DFT results

When intermediate no. 3 in the hydrolytic cleavage, with NH$_{3}$ assistance, of the Si-N bond of Si(NH$_{2}$)$_{2}$F-N(SiH$_{3}$)$_{2}$, a silicon-nitride cluster model, in water (3 further explicit waters, etchant at 1 mol/L, associative path; at this point: adduct) is calculated with B3LYP-D4/C-PCM, the Si-N distance (bond to the leaving group) is 1.765 Å, the Si-O distance (new bond) is 1.669 Å and the angle between the new bond and the bond to the leaving group is 114 degrees.
We ran DFT-r2SCAN on As on O's site in wurtzite BeO (P63mc) (neutral, 1 unpaired electron) and found that its distance from As to Be (the 2 nearest Be) is 1.99 Å, its stretching force constant between As and Be (the 2 nearest Be) is 11.4 eV/Å², its distance from As to Be (the 3rd nearest Be) is 2.00 Å, its stretching force constant between As and Be (the 3rd nearest Be) is 12.6 eV/Å², its distance from As to Be (the 4th nearest Be) is 2.08 Å and its stretching force constant between As and Be (the 4th nearest Be) is 8.0 eV/Å².
When the Zn_Ti defect 3.8 Å beneath the Si/Ti-terminated (0001) surface of Ti$_{5}$Si$_{3}$ is calculated with BEEF-vdW on rescaled rev-vdW-DF2 geometries (remark: the same calculation in rev-vdW-DF2 missed its lab check on pure metals), the substitution energy (Zn taken from solid Zn, Ti returned to solid Ti) is 1.61 eV.
We ran r2SCAN ΔSCF on r2SCAN+rVV10 geometries on a C atom (in C5H5; bonded to H and 2 C; one of 3 alike) of reacted MgCp2 (turned into C10H10ClMg (with Cl from the slab, on Cl and Si)) on (2×1)-reconstructed Si$_{0.5}$Ge$_{0.5}$(100) with each dimer atom capped by a single Cl (0.82 nm⁻² coverage) (remark: not checked against measurements; one random arrangement of the alloy; other products may be lower; less sure, as electrons probably drifted into a level that the hole pulls down) and found that its core-level C 1s binding-energy shift (relative to C bonded to H, 2 C and Mg in gaseous MgCp2) is -0.27 eV and its final-state (screening) part of the C 1s shift (relative to C bonded to H, 2 C and Mg in gaseous MgCp2) is -1.94 eV.
We ran rev-vdW-DF2 on an ordered monolayer of the amine C10H6F17N (R-NH2 → RNH2*, R = 1H,1H,2H,2H-perfluorodecyl) on clean wz-ZnO(10-10) surface (coverage 2.98 molecules nm⁻², 1 per surface cell) (remark: this kind of calculation missed its lab check) and found that its monolayer thickness (from the uncoated surface's top atom to the molecules', not counting H) is 11.8 Å.
We ran r2SCAN+rVV10 on a top In atom (originally bonded to 3 O and 3 F) carrying 3 I (the surface has 3 F fewer) on fluorinated (111)-oriented slab of bixbyite In$_{2}$O$_{3}$ with 3.4 × 10¹⁴ fluorine atoms per cm² (1.78 nm² supercell) (remark: a state may be metastable) and found that its Bader charge of the In atom is 1.71 e, its total Bader charge of the ligands is -1.29 e, its outward displacement of the In atom is 0.12 Å, its length of the In atom's shortest bond to the surface is 2.10 Å and its number of the In atom's remaining bonds to the surface is 3.
We ran transition-state theory on RPBE//r2SCAN+rVV10 on the ligand transfer F* + WCl6 → Cl* + WFCl5, which hands Cl to a top Hf atom (originally bonded to 6 F) on (100) HfF$_{4}$ surface (1.52 nm² supercell) (remark: r2SCAN+rVV10 missed its lab check on barriers) and found that its log10 of the rate of crossing the barrier in s⁻¹ (from the gas at 1 Torr, per free site, 150 °C) is -17.5, its log10 of the rate of crossing the barrier in s⁻¹ (from the gas at 1 Torr, per free site, 250 °C) is -14.1 and its log10 of the rate of crossing the barrier in s⁻¹ (from the gas at 1 Torr, per free site, 350 °C) is -11.8.
When the aqueous cleavage of the Zn-Se bond of Zn(OH)(H2O)2-SeH (a cluster model of ZnSe) by OH⁻ (3 further explicit waters, etchant at 1 mol/L, hydrolysis) is calculated with LC-ωPBE-D3(BJ)/SMD//B3LYP-D4 (remark: this method missed its lab check; the change with temperature is unreliable; the metal has fewer neighbors than in many solids, so may react far more easily than its film; the metal may hold too few waters; ωB97M-V's barriers on metals are below measured ones), the log10 of the Eyring rate per bond in s⁻¹ (80 °C, 1 mol/L of etchant) is 6.2.
We ran DFT-HSE06 on missing O atom with H added, near the boundary of amorphous Hf$_{0.5}$Zr$_{0.5}$O$_{2}$ on amorphous SiO$_{2}$ (distance from interface 1 into the amorphous Hf$_{0.5}$Zr$_{0.5}$O$_{2}$: 1.2 Å) (remark: one site in one model; the passivant doesn't stay bonded at the defect; includes a wider rearrangement of the stack; this method missed its lab check) and found that its transition level above valence band of amorphous Hf0.5Zr0.5O2 (+3/+1) is 3.16 eV.
We ran rev-vdW-DF2 on H loss from adsorbed H$_{2}$O to give OH* and H* on Mo(321) after preadsorption of 2.4 C5H5 per nm² (supercell area of 1.67 nm²) (remark: this method missed its lab check on clean surfaces' barriers; the layer rearranges into a lower form than its reference; the layer has a lower arrangement that the search missed) and found that its reverse activation barrier from the separately adsorbed products is 2.07 eV.
We ran PBEsol ΔSCF on HSE06 geometries on an O atom (bonded to 1 Al at 1.76 Å and 2 In at 2.00 to 2.15 Å; 4.5 Å from the defect's centre; 2.0 Å into the amorphous InGaZnO4 from the interface) at an O vacancy with added 2 Cl (charge +2; 1.2 Å into the amorphous InGaZnO4 from the interface) in a stack of a-Al$_{2}$O$_{3}$-coated a-InGaZnO$_{4}$ (remark: atoms' shifts narrowly missed their lab check; one small model of the interface; includes a wider rearrangement of the stack) and found that its core-level O 1s binding-energy shift (relative to the mean line inside the amorphous InGaZnO4 without the defect) is -0.28 eV, its initial-state part of the O 1s shift (relative to the mean line inside the amorphous InGaZnO4 without the defect) is -0.77 eV and its final-state (screening) part of the O 1s shift (relative to the mean line inside the amorphous InGaZnO4 without the defect) is 0.49 eV.
We ran transition-state theory on rev-vdW-DF2//r2SCAN+rVV10 on the reaction O-H* + ZnEt2 → O-ZnEt* + C2H6 (first ligand exchange) on OH-terminated 4H-SiC(0001) with one OH per surface Si (cell area 0.98 nm²) (remark: r2SCAN+rVV10 missed its lab check on barriers; on the hexagonally stacked one of this polytype's two terraces) and found that its log10 of the rate constant of crossing the barrier in s⁻¹ (from the adsorbed state, 100 °C) is 5.6, its log10 of the rate constant of crossing the barrier in s⁻¹ (from the adsorbed state, 200 °C) is 7.0, its log10 of the rate constant of crossing the barrier in s⁻¹ (from the adsorbed state, 300 °C) is 7.9 and its log10 of the rate constant of crossing the barrier in s⁻¹ (from the adsorbed state, 400 °C) is 8.5.
We ran DFT-PBEsol on fcc Au symmetric tilt Σ5 (210)/[001] GB with N solute (solute concentration at the boundary of 1 atom/0.76 nm²) (remark: the same calculation in r2SCAN missed its lab check) and found that its segregation energy from an interstitial site in bulk Au (negative if bound) (most stable site) is -0.73 eV.
We ran DFT-PBEsol on a 6-atom Cu cluster on the bare, p(2×2)-reconstructed Si(100) surface with buckled dimers (lowest-energy geometry found, no chemical reaction with the support) (remark: the same calculation in r2SCAN+rVV10 missed its lab check; may include a change of the surface itself; an atom lies within the surface; includes the cost of raising sunken adatoms to the surface; the intact adatom is only metastable; a cluster fell apart in this method) and found that its binding energy per atom against isolated adatoms (positive if bound) is -0.07 eV.
When the (C$_\text{B}$–Si$_\text{B}$) defect complex in c-BN (charge +1, spin 1/2, about Cs symmetry, nucleus: B with 4 N at 1.55 to 1.60 Å, 2.57 Å from the atom with the most spin, mean of 2 alike) is calculated with DD-PBE0 on HSE06 geometries (remark: this charge is never the stable one), the isotropic ¹¹B hyperfine coupling a is 4.77 MHz, the axial ¹¹B hyperfine coupling b (A∥ = a + 2b) is 1.21 MHz, the quadrupole coupling eQVzz/h of ¹¹B is 0.58 MHz and the net spin on the atom (in its Voronoi cell) is 0.009 electrons.
When the aqueous cleavage of the Ge-Ge bond of GeH-Ge at a corner of a ten-atom cage cut from germanium and capped with H, as on a (111) face (a cluster model of germanium) by F⁻ (direct reaction in 1 M etchant without forming an adduct, 3 extra explicit solvent waters) is calculated with ωB97M-V/C-PCM//B3LYP-D4 (remark: this method missed its lab check; the change with temperature is unreliable; ωB97M-V's barriers for Ge and SiGe are far above those from measured etch rates), the log10 of the Eyring rate per bond in s⁻¹ (80 °C, 1 mol/L of etchant) is -10.8.
We ran harmonic transition-state theory on r2SCAN+rVV10//rev-vdW-DF2 on the reaction SiBr* + H* → HBr* + Si* on Si/Ti-terminated C54-TiSi2(131) (axes a < b < c) (remark: the same calculation in rev-vdW-DF2 missed its lab check on barriers; a lower minimum lies just before the saddle; the saddle is mainly another motion than the bond's breaking) and found that its log10 of the forward rate constant in s⁻¹ (200 °C, per site at unit coverages) is 11.2, its log10 of the forward rate constant in s⁻¹ (300 °C, per site at unit coverages) is 11.6 and its log10 of the forward rate constant in s⁻¹ (400 °C, per site at unit coverages) is 11.9.
We ran PBEsol ΔSCF on r2SCAN+rVV10 geometries on a C atom (in C12H21O2Ti; bonded to 3 C and Ti; one of 5 alike) of the adsorbed product of the step O-H* + Ti(C5Me5)(OMe)3 → O-Ti(C5Me5)(OMe)2* + MeOH on hydroxylated anatase TiO2(001), with 4.7 terminal OH per nm² (coverage 0.78 per nm²) (remark: not checked against measurements; the real surface's full reconstruction is left out; the product may have lower forms) and found that its core-level C 1s binding-energy shift (relative to C bonded to 3 C and Ti in gaseous Ti(C5Me5)(OMe)3) is 0.17 eV.
When the point defect Nb$_\text{Ga}$ in cubic GaP (minimum-energy configuration at every charge state) is calculated with DFT-r2SCAN (remark: the spin is unsure; not checked against measurements), the lowest principal value of the elastic dipole (positive if it expands the crystal) (charge -1, Fermi level at the valence band top) is 2.5 eV, the middle principal value of the elastic dipole (positive if it expands the crystal) (charge -1, Fermi level at the valence band top) is 2.5 eV and the highest principal value of the elastic dipole (positive if it expands the crystal) (charge -1, Fermi level at the valence band top) is 5.2 eV.
We ran HISS on H_i near the Al$_{2}$O$_{3}$/4H-SiC(0001) interface (2.5 Å into the 4H-SiC from interface 2, the C face, (000-1), of 4H-SiC against Al2O3, bonded to 1 C + 1 Si at charge +1, bonded to 1 C at charge -1) (remark: one site in one model; shallow levels aren't counted) and found that its stable charge with the Fermi level at the VBM of 4H-SiC is 1 e and its stable charge with the Fermi level at the CBM of 4H-SiC is -1 e.
We ran rev-vdW-DF2//r2SCAN+rVV10 on a neutral S atom on As's site in clean GaAs(001) β2(2×4) (2.55 nm² supercell) (remark: r2SCAN+rVV10 missed its lab check; includes a rearrangement of the surface; the reference has a trapped carrier, so it depends on that one's depth) and found that its segregation energy from the seventh atomic layer to the third atomic layer (a threefold site next to one anion) (negative if favourable) is -0.59 eV.
We ran harmonic transition-state theory on RPBE//rev-vdW-DF2 on the dissociation of adsorbed Nb(CH$_{3}$)$_{3}$Cl$_{2}$ into adsorbed Nb(CH$_{3}$)$_{3}$Cl and adsorbed Cl on the Si-terminated (10-12) surface of NbSi$_{2}$ precovered with 7.8 Cl per nm² (supercell area of 1.53 nm²) (remark: the layer has a lower arrangement that the search missed; the surface itself rearranges; the layer rearranges into a higher form than its reference, and a lower one may exist; may be too fast, as any rise to the separated fragments isn't counted) and found that its log10 of the reaction probability per collision from the gas (300 °C, if the layer doesn't block it) is -61.3.
We ran HISS on the point defect Hg$_\text{Al}$ in sapphire (Al$_{2}$O$_{3}$) (net magnetization 1 μB (q = 0), 0 μB (q = -1)) (remark: such barriers missed their lab check, and real ones can be far lower) and found that its Marcus capture barrier (hole capture at charge -1) is 0.14 eV.
When the reaction P=O + HCl → P(Cl)-OH of one molecule with one P=O bond in borophosphosilicate glass with three B and two P to 14 Si (modelled as Si28B6P4O75) (at one 1.45 Å bond picked as typical, with the attacked P bonded to O at 1.45, O at 1.57, O at 1.57 and O at 1.58 Å, and the double bond's O to 1 P) is calculated with rev-vdW-DF2 on r2SCAN+rVV10 geometries (remark: the same calculation in r2SCAN+rVV10 missed its lab check on reaction energies; the glass is a bond-switching model), the reaction energy (from the free gas and the empty glass, negative if favourable) is 0.78 eV.